Computed values

initially bare Ir(100), after adsorbing 6.8 H per nm², 1.18 nm² cell by r²SCAN+rVV10 => q_Ir from Bader analysis before modification, averaged over surface Ir that will bond to 1 added H -0.06 e, mean net atomic charge (Bader) after modification, surface Ir with 1 added H neighbours 0.03 e, dbb(Ir–Ir), mean over intact back bonds, before modification, surface Ir bonded to 1 added H 2.673 Å, average length of the unbroken Ir–Ir back bonds after surface modification, for surface Ir atoms with 1 added H attached 2.680 Å
a rearranged form of bare β-Ga2O3(010), after replacing 5.1 O per nm² by 2 Br each, 1.37 nm² cell by r²SCAN+rVV10 (remark: a rebuilt layer, which a real surface needn't reach) => mean net Bader charge before modification, lifted surface Ga atoms bonded to 4 added Br atoms 1.88 e, average Bader charge after modification on lifted surface Ga bonded to 4 added Br 1.41 e
initially bare Al(111), after adsorbing 4.8 I per nm², 0.83 nm² cell by r²SCAN+rVV10 => q_Al from Bader analysis before modification, averaged over surface Al that will bond to 1 added I 0.01 e, mean net atomic charge (Bader) after modification, surface Al with 1 added I neighbours 0.32 e, dbb(Al–Al), mean over intact back bonds, before modification, surface Al bonded to 1 added I 2.833 Å, average length of the unbroken Al–Al back bonds after surface modification, for surface Al atoms with 1 added I attached 2.853 Å
initially bare Ru(0001), after adsorbing 1.3 N per nm², 0.76 nm² cell by r²SCAN+rVV10 => q_Ru from Bader analysis before modification, averaged over surface Ru that will bond to 1 added N -0.06 e, mean net atomic charge (Bader) after modification, surface Ru with 1 added N neighbours 0.25 e, dbb(Ru–Ru), mean over intact back bonds, before modification, surface Ru bonded to 1 added N 2.656 Å, average length of the unbroken Ru–Ru back bonds after surface modification, for surface Ru atoms with 1 added N attached 2.705 Å
a rearranged form of amorphous SiO2 with free OH, after adsorbing 0.7 HCl per nm², 1.45 nm² cell by r²SCAN+rVV10 (remark: a rebuilt layer, which a real surface needn't reach; one patch of a glass that a learned potential made) => q_O from Bader analysis before modification, averaged over surface O that will bond to 1 added H -1.66 e, mean net atomic charge (Bader) after modification, surface O with 1 added H neighbours -1.45 e, mean interatomic distance, prior to modification, along the O–Si back bonds that stay intact, for surface O binding 1 added H 1.668 Å, mean O–Si back-bond length after modification, intact back bonds of surface O bonded to 1 added H 1.636 Å
initially unpassivated molybdenum (110) surface with sulfur adsorbed to an areal density of 4.8 atoms/nm², 0.84 nm² surface cell by r²SCAN+rVV10 => q_Mo from Bader analysis before modification, averaged over surface Mo that will bond to 1 added S -0.07 e, mean net atomic charge (Bader) after modification, surface Mo with 1 added S neighbours 0.20 e, dbb(Mo–Mo), mean over intact back bonds, before modification, surface Mo bonded to 1 added S 2.695 Å, average length of the unbroken Mo–Mo back bonds after surface modification, for surface Mo atoms with 1 added S attached 2.704 Å
HCl-adsorbed β-Si3N4(10-10) (3.0 molecules/nm², initially bare), 1.32 nm² surface cell by r²SCAN+rVV10 (remark: a rebuilt layer, which a real surface needn't reach) => q_Si from Bader analysis before modification, averaged over surface Si that will bond to 1 added Cl 3.12 e, mean net atomic charge (Bader) after modification, surface Si with 1 added Cl neighbours 3.18 e, mean interatomic distance, prior to modification, along the Si–N back bonds that stay intact, for surface Si binding 1 added Cl 1.666 Å, mean Si–N back-bond length after modification, intact back bonds of surface Si bonded to 1 added Cl 1.723 Å
initially clean GaAs(110) with 6.7 adsorbed HF molecules per nm², 1.35 nm² surface cell by r²SCAN+rVV10 => q_Ga from Bader analysis before modification, averaged over surface Ga that will bond to 1 added F 0.68 e, mean net atomic charge (Bader) after modification, surface Ga with 1 added F neighbours 1.18 e, mean interatomic distance, prior to modification, along the Ga–As back bonds that stay intact, for surface Ga binding 1 added F 2.416 Å, mean Ga–As back-bond length after modification, intact back bonds of surface Ga bonded to 1 added F 2.433 Å
initially bare wurtzite ZnO(10-10), after replacing 6.0 O per nm² by S, 1.34 nm² cell by r²SCAN+rVV10 => q_Zn from Bader analysis before modification, averaged over surface Zn that will bond to 1 added S 1.28 e, mean net atomic charge (Bader) after modification, surface Zn with 1 added S neighbours 1.18 e, mean interatomic distance, prior to modification, along the Zn–O back bonds that stay intact, for surface Zn binding 1 added S 1.957 Å, mean Zn–O back-bond length after modification, intact back bonds of surface Zn bonded to 1 added S 1.964 Å
pristine bixbyite-type In2O3(111) after adsorption of 6.8 H/nm², 1.78 nm² surface cell by r²SCAN+rVV10 (remark: a rebuilt layer, which a real surface needn't reach; electrons probably enter the slab's conduction band, so it's sensitive to the cell and method) => q_O from Bader analysis before modification, averaged over surface O that will bond to 1 added H -1.24 e, mean net atomic charge (Bader) after modification, surface O with 1 added H neighbours -1.27 e, mean interatomic distance, prior to modification, along the O–In back bonds that stay intact, for surface O binding 1 added H 2.133 Å, mean O–In back-bond length after modification, intact back bonds of surface O bonded to 1 added H 2.258 Å
HCl-adsorbed a-Al2O3 (9.9 HCl/nm², initially bare surface), 1.11 nm² surface cell by r²SCAN+rVV10 (remark: a rebuilt layer, which a real surface needn't reach; one patch of a glass that a learned potential made) => mean net Bader charge before modification, lifted surface Al atoms bonded to 3 added Cl atoms 2.57 e, average Bader charge after modification on lifted surface Al bonded to 3 added Cl 2.50 e, mean intact Al–O back-bond length prior to modification for a raised surface Al atom that binds 3 added Cl 1.860 Å, average length of the intact Al–O back bonds after surface modification (lifted surface Al bonded to 3 added Cl) 1.819 Å
TiO2(110) (rutile, initially clean) + 5.2 HCl(ads) per nm², 1.15 nm² surface cell by r²SCAN+rVV10 (remark: a rebuilt layer, which a real surface needn't reach; sensitive to the slab's thickness) => q_Ti from Bader analysis before modification, averaged over surface Ti that will bond to 1 added Cl 2.33 e, mean net atomic charge (Bader) after modification, surface Ti with 1 added Cl neighbours 2.32 e, mean interatomic distance, prior to modification, along the Ti–O back bonds that stay intact, for surface Ti binding 1 added Cl 1.961 Å, mean Ti–O back-bond length after modification, intact back bonds of surface Ti bonded to 1 added Cl 1.951 Å